Compound & Symmetry & Case & Functional & Remark & ε(3+/0) − Ev [eV] & Ec − ε(3+/0) [eV] & ε(0/-) − Ev [eV] & Ec − ε(0/-) [eV] \\
\hline
rhombohedral LaAlO3 & R-3c & N on O's site & DD-RSH-CAM & r2SCAN misplaces the host's 4f levels; the host's gap may be too wide; this method missed its lab check & 2.14 & 4.28 & 2.77 & 3.65 \\